RPBE predicts that C diffusion along the Σ27 (115)[1-10] symmetric tilt grain boundary in fcc Cu (remark: the same calculation in r2SCAN missed its lab check) has a ΔE_seg (reference: most stable solute site in bulk Cu, negative = segregation favored) of -0.41 eV.